First-principles data

Compound; Symmetry; Theory; Magnetization M [μB/atom]
WMoO4; P-1, no. 2; r2SCAN+rVV10; 0.0
Sr3Ge2O7; I4/mmm; r²SCAN; 0.0